{"formula": "Ni2GaGe3", "sg": "R3m", "xc": "r²SCAN", "enthalpy of formation [eV/atom]": -0.2}